At the r2SCAN molecular dynamics level, the recoil ejection of Ir from the surface of pristine Ir(111) (initial kinetic energy 12.25 eV on the highest Ir atom (Ir-Ir bonds to the surface: 9), velocity 25° from the outward normal at a random open azimuth, 0.76 nm² cell, 0 K, one trajectory) shows a rise of the Ir (at 162.77 fs) of 3.54 Å, a rise of the Ir (at 217.99 fs) of 4.02 Å and a rise of the Ir (at 305.66 fs) of 4.52 Å.